compound & symmetry & case & theory & remark & isotropic HFCC for lanthanum-139 [MHz] & axial component T of the ¹³⁹La A-tensor (A∥ = a$_{iso}$ + 2T) [MHz] \\
\hline
A-La$_{2}$O$_{3}$ & - & Cr$_{La}$ defect, charge -1, spin 2, about C1 symmetry, nucleus: La with 7 O at 2.34 to 2.80 Å, 4.03 Å from the atom with the most spin & r2SCAN on HSE06 geometries & hardly checked against measurements for such a metal; the isotropic part lacks core polarization & 1.95 & 0.26 \\
ordered Hf$_{0.5}$Zr$_{0.5}$O$_{2}$ & Pc & La$_{Hf}$–F$_{O}$ center, polar orthorhombic phase, Hf and Zr in alternate (001) planes, charge -1, spin 1/2, on the O site with 1 Hf and 2 Zr at a mean 2.11 Å, about C1 symmetry, nucleus: La with 7 O at 2.21 to 2.82 Å and 1 F at 2.44 Å, part of the defect, 3.83 Å from the atom with the most spin & PBEsol on HSE06 geometries & hardly checked against measurements for such a metal; the isotropic part lacks core polarization & -0.14 & 0.46 \\